DFT results

Compound; Space group; Case; Method; Remark; Result
YRh₃B₂; P6/mmm; -; r2SCAN; -; "G 113 GPa; Young's modulus 291 GPa"
CeCd₃As₃; P6₃/mmc; -; r2SCAN; -; atomic volume 26.2 A^3/atom
Ho₃Mg₃PdIn₂H; Amm2; -; r2SCAN; 4f moments left out; magnetization M 0.00 μ_B/atom
Na7Ni12Te6O36; P2; -; r2SCAN+U; -; theoretical Eg 0.00 eV
Li₂EuRh₂; I4/mmm; -; r2SCAN; -; theoretical Eg 0.00 eV
AgSH; Aem2; -; r2SCAN; -; formation energy per atom -0.15 eV per atom
CaHfF₆; Fm-3m; anion: F; r2SCAN; -; hydrolysis energy (forming HF) 0.84 eV per H₂O
Re₃SbTe₃; P-1; -; r2SCAN+rVV10; -; formation energy per atom -0.04 eV per atom
RhPd4Pt3; R-3m; -; PBE; -; magnetization M 0.00 μ_B/atom
Pt₂CoSi; Fmmm; -; r2SCAN; -; formation energy per atom -0.44 eV per atom
Ta₂FeSi₂; Immm; -; r2SCAN; -; "mass per unit volume 11.19 g/cc; decomposition energy ΔEd (compound minus competing phases) 14 meV per atom; cohesive energy Ec 6.52 eV per atom; density of states at the Fermi energy 0.46 per eV per atom"
Sc₄ZrSi₅; Cmcm; -; PBE; -; formation energy per atom -0.85 eV per atom